Relaxed structures from a DFT study of these cases:
- C on O's site with added H near the interface of amorphous Al2O3 on amorphous InGaZnO4
- C on O's site near the interface of amorphous Al2O3 on amorphous InGaZnO4

They can include metastable forms and reference structures, such as a clean host or a free molecule. Learned potentials proposed many of the starting structures, and made any amorphous part.

A periodic cell (Al52CGa20HIn20O157Zn20, charge -1), relaxed in HSE06:
271
Lattice="11 0 0 0 11 0 0 0 25.6374" pbc="T T T"
O 7.654 9.546 0.072
O 0.276 9.903 0.231
Ga 8.294 3.774 0.261
In 2.601 3.93 0.501
Zn 6.938 0.255 0.627
Zn 3.58 0.543 0.66
C 5.794 7.218 0.786
In 3.646 7.515 1.046
In 9.394 9.072 1.015
O 8.982 5.336 1.052
In 10.966 6.138 1.146
O 1.434 7.696 1.099
O 5.918 3.333 1.18
Ga 5.616 5.329 1.247
O 3.741 5.293 1.513
O 3.078 2.187 1.65
O 9.047 2.705 1.603
Zn 10.957 2.891 1.595
O 3.319 9.869 1.643
O 0.364 0.967 1.714
H 6.171 7.646 1.724
Zn 1.458 9.599 1.825
O 0.841 4.472 2.219
O 5.856 0.349 2.307
O 9.628 7.543 2.508
O 8.788 10.553 2.477
Ga 5.826 2.169 2.558
Zn 8.4 5.782 2.886
Ga 10.349 0.291 3.066
O 6.364 5.533 3.072
O 4.227 7.716 3.197
Ga 2.847 2.014 3.445
Zn 8.841 2.886 3.509
O 0.385 9.721 3.487
In 4.221 9.868 3.519
O 1 6.709 3.734
O 7.148 2.097 3.854
O 4.598 2.674 3.887
Ga 1.315 4.865 3.982
Ga 10.69 7.981 3.959
Zn 4.91 4.686 4.067
In 7.351 10.927 4.105
O 2.898 0.37 4.217
O 9.255 4.58 4.269
Zn 2.796 7.135 4.303
O 1.641 3.003 4.375
In 5.973 7.336 4.36
O 6.002 9.41 4.418
O 10.1 1.457 4.474
O 3.147 5.202 4.655
Zn 1.55 10.194 5.039
O 7.86 6.954 5.094
O 2.889 8.839 5.205
Ga 5.693 2.404 5.511
O 8.711 10.078 5.497
O 6.111 4.21 5.621
Zn 0.115 2.936 5.67
O 10.606 8.132 5.761
O 6.554 0.874 5.949
O 0.8 4.886 5.91
In 8.196 5.04 5.958
O 5.034 6.85 6.199
In 2.75 4.035 6.412
In 9.731 0.54 6.475
O 4.121 2.326 6.603
In 8.637 8.254 6.606
Zn 0.244 6.536 6.717
O 0.774 10.742 6.744
In 3.818 8.288 6.973
Zn 2.747 0.925 7.089
O 9.726 2.585 7.05
O 1.479 2.511 7.197
O 4.144 10.387 7.324
Zn 5.608 5.371 7.404
O 9.379 6.324 7.397
O 1.691 7.68 7.645
In 6.344 10.826 7.68
O 7.439 4.436 7.811
O 7.052 8.839 7.854
Ga 0.787 9.302 7.916
O 3.952 4.489 8.051
O 8.418 0.424 8.157
In 8.078 2.559 8.513
Ga 4.392 2.707 8.566
O 6.068 1.891 8.664
O 10.105 9.063 8.668
In 0.231 3.008 8.809
Zn 8.566 5.508 9.024
O 3.314 1.164 9.124
O 4.17 8.331 9.066
Ga 3.866 10.226 9.215
O 5.89 6.109 9.287
O 1.946 9.768 9.351
O 10.937 1.111 9.605
O 9.44 3.786 9.647
Zn 2.219 7.607 9.607
In 6.272 8.133 9.654
O 5.673 10.391 9.821
O 1.651 3.886 10.023
In 9.344 10.915 9.983
Zn 1.646 0.513 10.139
O 8.307 7.049 10.239
Ga 9.961 7.903 10.161
O 4.506 3.42 10.39
Ga 4.665 5.282 10.357
O 0.46 6.926 10.421
Zn 6.124 1.253 10.563
O 8.076 1.498 10.6
O 3.189 6.417 10.775
Ga 2.852 3.012 11.196
O 9.726 9.372 11.321
In 1.182 5.318 11.607
O 2.177 1.402 11.722
In 9.202 2.834 11.73
O 3.378 9.353 11.855
O 5.423 5.922 12.024
Zn 7.524 6.254 11.97
Ga 4.214 7.505 11.983
O 5.886 8.471 11.959
O 5.245 1.212 12.251
O 10.944 3.687 12.27
O 8.111 4.504 12.395
Zn 5 10.321 12.391
O 2.83 4.252 12.523
O 10.132 1.084 12.805
Ga 0.954 1.259 13.073
Ga 9.79 8.929 13.115
O 8.296 7.744 13.217
Ga 2.29 9.11 13.346
Zn 4.351 4.886 13.434
O 0.545 8.277 13.432
O 3.265 7.35 13.522
O 0.591 5.613 13.647
Ga 5.938 2.03 13.7
O 7.786 2.174 13.788
Ga 6.688 8.43 13.762
O 1.547 10.745 13.935
O 5.876 3.833 14.027
Al 0.072 3.992 14.055
Al 7.763 4.044 14.059
O 6.255 10.18 14.07
O 1.032 2.536 14.338
O 9.496 9.931 14.603
Al 0.657 6.978 14.656
In 9.313 1.064 14.793
O 9.453 3.804 14.839
O 7.482 5.569 15.031
O 3.125 9.224 15.115
O 5.753 7.596 15.216
O 4.141 5.692 15.35
Al 3.656 7.499 15.331
O 5.327 1.443 15.383
O 10.212 7.232 15.611
O 1.987 6.769 15.747
Al 1.968 10.431 15.676
Al 6.197 10.924 15.671
O 3.093 3.404 15.845
Al 5.845 5.674 15.817
Al 1.424 2.526 16.087
O 0.685 4.268 16.097
Al 2.466 5.048 16.093
Al 8.645 6.487 16.052
Al 9.845 8.967 16.06
O 7.836 0.311 16.217
O 2.259 1.002 16.316
Al 4.612 2.756 16.421
O 8.2 8.243 16.355
O 0.478 9.659 16.378
O 10.548 1.875 16.451
Al 9.843 3.575 16.659
O 5.766 4.093 16.777
O 5.541 9.74 16.784
Al 6.523 8.209 16.92
O 8.095 2.803 17.23
O 8.947 5.139 17.184
O 6.68 6.382 17.346
O 3.974 7.657 17.289
Al 7.308 4.318 17.612
O 2.737 10.155 17.679
Al 7.912 1.151 17.77
Al 4.202 9.305 17.837
O 4.303 1.929 17.931
O 2.536 5.213 17.86
Al 2.643 1.052 18.147
O 1.552 2.584 18.059
Al 0.995 9.578 18.089
Al 2.747 6.876 18.335
O 10.332 3.512 18.491
O 6.497 0.531 18.628
Al 10.904 1.794 18.64
Al 1.164 4.309 18.633
O 1.386 7.942 18.556
O 10.205 9.092 18.564
O 9.344 0.814 18.738
O 6.753 8.489 18.692
O 0.887 0.21 18.818
O 0.127 5.746 18.88
Al 7.221 6.782 19.133
Al 9.472 5.044 19.217
O 7.492 4.74 19.316
O 8.957 6.83 19.323
Al 10.709 7.433 19.277
Al 5.13 1.499 19.465
O 4.561 9.344 19.611
Al 9.498 10.309 19.646
Al 6.395 9.956 19.782
O 3.344 0.873 19.88
O 3.473 6.743 19.941
O 1.896 4.254 20.335
O 5.95 6.38 20.308
O 0.476 1.924 20.435
O 6.003 2.801 20.425
O 8.01 10.183 20.484
Al 0.999 0.206 20.708
Al 4.866 7.763 20.725
Al 6.171 4.624 20.768
O 2.071 9.751 20.83
O 5.58 0.347 20.857
O 9.804 4.695 20.939
Al 3.766 10.452 20.944
O 0.129 7.464 20.996
Al 2.973 5.479 21.056
O 10.462 10.393 21.067
O 6.236 8.779 21.395
Al 1.328 3.004 21.466
O 4.396 4.572 21.63
Al 6.623 1.665 21.79
Al 0.095 5.766 21.807
Al 1.68 8.174 21.771
O 3.645 8.272 21.983
O 1.857 6.294 22.147
Al 7.604 9.623 22.116
O 8.274 2.361 22.231
O 7.211 4.888 22.238
Al 8.876 4.21 22.384
O 1.024 0.475 22.512
O 2.709 2.46 22.495
O 0.503 3.997 22.63
O 3.876 10.954 22.733
Al 4.16 3.367 22.911
O 9.085 9.089 22.947
Al 10.62 10.252 22.853
O 7.023 0.132 22.955
O 5.603 2.361 23.088
O 9.83 5.931 23.076
Al 2.482 0.858 23.3
O 0.759 8.863 23.251
O 5.065 6.489 23.599
Al 4.178 7.961 23.627
Al 6.599 5.748 23.696
Al 9.323 7.47 23.715
Al 5.377 10.913 23.699
Al 8.724 1.724 23.846
O 7.621 7.174 24.067
O 5.421 9.19 24.133
O 10.025 0.535 24.152
O 9.363 3.524 24.167
Al 0.132 3.922 24.316
O 4.093 3.511 24.672
O 2.826 8.101 24.71
O 6.776 4.426 24.876
O 2.156 0.528 24.954
Al 5.796 2.736 24.974
Al 1.064 8.402 24.991
Al 6.615 8.258 25.083
O 5.208 0.864 25.204
O 7.537 1.919 25.16
O 1.02 5.112 25.234
O 10.291 7.66 25.202
O 0.601 2.562 25.329
Al 0.451 0.733 25.489

A periodic cell (Al52Ga20In20O158Zn20), relaxed in r2SCAN:
270
Lattice="11 0 0 0 11 0 0 0 25.6374" pbc="T T T"
O 1.012 10.013 0.047
Al 0.755 0.722 0.129
Ga 9.144 2.481 0.463
In 2.901 3.217 0.599
O 1.104 7.361 0.659
O 6.769 8.345 0.697
O 9.044 4.361 0.765
Ga 7.169 4.499 1.044
O 3.932 6.144 1.063
In 10.792 5.741 1.193
Zn 4.352 0.024 1.327
O 6.453 2.728 1.252
In 8.736 8.619 1.289
O 4.251 4.755 1.487
Zn 5.088 7.932 1.647
Zn 1.825 9.052 1.648
O 3.697 9.272 1.677
O 0.844 0.917 1.883
O 3.505 1.783 1.95
O 1.273 4.385 1.99
O 9.585 2.031 2.171
Zn 0.42 2.714 2.507
O 9.695 7.11 2.55
O 8.915 10.202 2.626
O 6.963 5.231 2.671
Ga 5.984 1.909 2.768
O 5.579 0.129 2.967
Ga 10.485 0.173 2.954
Zn 5.058 4.938 3.312
O 5.019 7.02 3.334
O 0.626 9.553 3.261
O 1.388 6.779 3.423
Zn 8.589 5.748 3.541
Ga 3.122 2.052 3.731
Ga 1.683 4.964 3.843
Ga 10.946 7.864 3.813
Zn 9.045 2.673 3.931
O 4.842 2.848 3.944
Zn 3.218 7.252 3.941
O 7.359 1.904 4.021
O 1.587 3.017 4.132
In 7.576 10.747 4.251
O 9.716 4.373 4.462
O 3.436 5.17 4.456
O 10.339 1.163 4.562
O 2.908 0.603 4.846
O 6.296 9.197 4.834
In 4.632 10.4 4.911
In 6.208 7.179 4.985
Zn 1.57 10.018 4.962
O 3.136 8.796 5.106
O 8.169 6.722 5.27
Ga 5.868 2.566 5.575
O 10.786 8.116 5.602
Zn 0.279 3.261 5.696
O 6.594 4.233 5.727
O 1.164 5.116 5.761
O 6.163 0.732 5.866
O 8.719 10.182 5.919
In 8.612 4.788 6.279
In 3.097 4.444 6.46
O 4.904 6.557 6.461
O 4.224 2.606 6.59
In 9.997 0.646 6.658
Zn 0.462 6.61 6.718
O 0.979 10.747 6.72
In 8.932 8.239 6.775
Zn 2.675 1.167 6.87
O 9.745 2.828 6.984
O 1.6 2.836 7.147
In 3.789 8.142 7.084
O 4.32 10.221 7.18
O 9.704 6.257 7.528
Zn 5.887 5.346 7.645
O 1.782 7.727 7.701
In 6.661 10.782 7.666
O 7.157 8.726 7.854
Ga 0.905 9.385 7.967
O 7.593 4.555 8.128
O 8.582 0.549 8.325
O 4.122 4.593 8.297
O 6.133 1.927 8.587
In 8.149 2.629 8.65
Ga 4.459 2.73 8.561
O 10.201 9.003 8.551
In 0.384 3.183 8.821
O 3.364 1.17 8.889
Ga 3.986 10.287 9.07
Zn 8.806 5.612 9.221
O 4.226 8.379 9.163
O 0.055 1.157 9.325
O 2.046 9.837 9.374
O 6 6.197 9.466
O 9.621 3.864 9.742
In 6.357 8.231 9.716
Zn 2.276 7.765 9.75
O 5.765 10.473 9.761
Zn 1.759 0.641 10.005
O 1.775 4.017 10.088
Ga 10.033 8.043 10.164
Ga 4.654 5.3 10.299
O 8.4 7.163 10.311
In 9.483 0.28 10.363
Zn 6.074 1.358 10.53
O 4.593 3.393 10.483
O 0.532 7.074 10.492
O 7.991 1.76 10.674
O 3.192 6.42 10.81
Ga 2.927 3.116 11.28
O 9.741 9.476 11.33
O 2.21 1.483 11.638
In 1.233 5.434 11.653
In 9.187 3.083 11.758
O 3.405 9.404 11.796
Zn 7.447 6.406 11.955
Ga 4.239 7.548 11.98
O 5.916 8.541 12.003
O 5.404 5.978 12.073
O 5.23 1.255 12.247
O 0.03 3.711 12.318
O 10.097 1.09 12.423
O 8.12 4.708 12.45
Zn 4.999 10.375 12.369
O 2.781 4.26 12.691
Ga 0.881 1.385 12.886
Ga 9.764 9.051 13.134
Ga 2.261 9.21 13.241
O 8.309 7.834 13.301
Zn 4.367 4.951 13.428
O 0.512 8.412 13.413
O 3.2 7.445 13.476
O 0.462 5.755 13.625
Ga 5.962 2.078 13.671
O 7.832 2.275 13.761
Ga 6.692 8.541 13.8
O 1.495 10.872 13.769
O 5.871 3.875 14.016
Al 0.025 4.111 14.092
Al 7.701 4.176 14.073
O 6.276 10.303 14.068
O 0.644 2.41 14.374
Al 0.587 7.13 14.633
O 9.462 10.095 14.617
In 9.364 1.2 14.768
O 9.373 3.967 14.854
O 3.096 9.388 15.026
O 7.381 5.68 15.071
O 5.672 7.722 15.217
O 4.063 5.809 15.314
Al 3.599 7.652 15.265
O 5.312 1.553 15.382
Al 1.898 10.587 15.496
Al 6.206 0.049 15.658
O 1.933 6.923 15.699
O 10.184 7.402 15.656
O 3.013 3.497 15.773
Al 5.739 5.829 15.832
O 0.648 4.381 15.918
Al 1.343 2.628 16.047
Al 2.401 5.172 15.986
Al 8.613 6.637 15.968
O 7.829 0.467 16.23
O 2.199 1.11 16.241
Al 9.769 9.142 16.155
O 8.097 8.361 16.298
O 0.464 9.809 16.258
Al 4.529 2.848 16.386
O 10.448 2.04 16.552
Al 9.718 3.735 16.648
O 5.637 4.218 16.784
O 5.519 9.9 16.78
Al 6.444 8.338 16.914
O 8.008 3.011 17.225
O 8.892 5.33 17.178
O 3.902 7.842 17.204
O 6.54 6.502 17.387
Al 7.188 4.526 17.586
O 2.679 10.293 17.688
Al 7.851 1.348 17.753
O 2.349 5.404 17.75
Al 4.154 9.48 17.794
O 4.189 2.005 17.928
O 1.492 2.743 17.97
Al 0.939 9.745 17.958
Al 2.523 1.16 18.091
Al 2.66 7.057 18.211
O 10.044 9.284 18.319
O 10.312 3.753 18.448
Al 10.815 1.967 18.536
O 1.229 8.069 18.455
O 0.79 0.387 18.648
O 6.467 0.746 18.674
Al 1.166 4.427 18.66
O 6.697 8.644 18.694
O 9.252 1.037 18.751
Al 7.153 6.941 19.124
Al 9.365 5.18 19.203
O 8.909 6.967 19.186
Al 10.595 7.641 19.203
O 7.373 4.882 19.311
Al 5.096 1.726 19.42
O 0.151 5.842 19.366
O 4.49 9.557 19.551
Al 9.42 10.488 19.558
O 3.515 6.913 19.751
Al 6.351 10.123 19.817
O 2.949 1.005 19.954
O 2.184 4.293 20.147
O 0.423 2.136 20.341
O 5.957 6.593 20.386
Al 1.137 0.444 20.504
O 5.723 3.029 20.489
O 7.998 10.316 20.524
Al 4.845 7.998 20.628
O 5.315 0.578 20.805
Al 6.007 4.824 20.778
O 2.036 9.866 20.847
O 10.609 10.519 20.782
Al 2.962 5.7 20.898
O 10.867 7.814 20.927
O 9.47 4.881 20.959
Al 3.688 10.621 20.964
Al 1.422 3.185 21.292
Al 10.976 6.002 21.429
O 6.105 9.098 21.36
Al 1.522 8.345 21.677
O 4.338 4.947 21.757
O 1.74 6.554 21.804
Al 6.251 1.762 21.907
O 3.648 8.329 21.914
O 7.98 2.221 21.99
Al 8.531 3.895 22.035
O 0.634 4.377 22.25
O 7.031 4.839 22.279
Al 7.542 9.964 22.253
O 2.732 2.638 22.365
O 0.937 0.722 22.516
Al 10.712 10.45 22.52
O 3.659 0.058 22.852
O 6.543 0.27 22.976
Al 4.009 3.677 22.965
O 9.132 10.927 23.03
O 10.152 6.248 23.137
O 0.527 8.999 23.119
Al 2.385 1.192 23.32
O 5.38 2.597 23.284
O 7.856 8.615 23.383
O 9.453 3.471 23.5
Al 8.947 1.625 23.552
Al 4.091 8.095 23.559
Al 10.74 4.634 23.7
Al 6.526 5.506 23.837
O 5.34 6.834 23.869
Al 9.074 7.401 23.886
Al 5.103 10.933 23.899
O 2.54 7.885 24.309
O 5.191 9.244 24.331
O 3.409 4.289 24.491
O 7.737 6.506 24.615
Al 6.574 8.056 24.576
Al 0.778 8.502 24.844
O 7.822 1.883 24.907
O 10.318 1.474 25.036
O 2.118 1.584 25.013
O 6.329 4.267 25.032
Al 6.134 2.409 25.066
O 0.688 4.871 25.113
In 2.485 6.047 25.206
O 9.928 8.17 25.216
O 5.069 0.947 25.338
